{"formula": "calcium wolframate", "sg": "P2/c", "xc": "PBEsol", "mass density [g/cc]": 6.285, "mean nearest-neighbor separation [Å]": 1.916, "lattice parameter a [Å]": 5.151, "b [Å]": 5.737, "lattice constant c [Å]": 5.161, "lattice parameter β (conventional cell) [degrees]": 94.03, "measured": "CaWO4 (tetragonal, I41/a): density = 6.12 g/cm³ (293 K, X-ray density)"}
{"formula": "SbGaS2Te", "sg": "Cc", "case": "(010) surface, 9.3 Å film", "xc": "N12", "E_vac − E_CBM [eV]": 4.4}
{"formula": "Cs2PbSn2Te4(010) surface", "sg": "C2/m", "case": "film thickness 8.8 Å", "xc": "PBEsol", "E_vac − E_CBM [eV]": 3.6}
{"formula": "Ca2Ir3AuGe4", "sg": "P-4m2", "case": "neutral vacant gold site, 40-atom host supercell, chemical potentials taken from the elemental phases", "xc": "vdW-DF3-opt1", "remark": "doubtful: it includes the strain energy of another functional's geometry", "defect formation energy [eV]": 0.0}
{"formula": "MgScNi", "sg": "Cmcm", "xc": "HSE06", "calculated electronic band gap [eV]": 0.0}
{"formula": "Hf2ZnN", "sg": "R-3m", "xc": "PBEsol", "atomic volume [Å³ per atom]": 15}
{"formula": "Li4BaBi2(10-10) surface", "sg": "R-3m", "case": "film thickness 5.6 Å", "xc": "LDA", "remark": "doubtful: the cells may differ in a second way, such as a distortion that only some of them made, so their differences needn't come from the stated change", "valence band maximum below the vacuum level [eV]": 3.3}
{"formula": "AgNCO", "sg": "P21/m", "case": "Co substituting for Ag, 1 in 8", "xc": "HSE06+D3(BJ)", "calculated max. energy gap near EF [eV]": 3.200, "calculated energy of the lowest unoccupied state relative to the highest occupied state [eV]": 3.200, "net spin magnetic moment per cell [μ_B]": 2, "largest on-site spin moment [μ_B]": 1.875}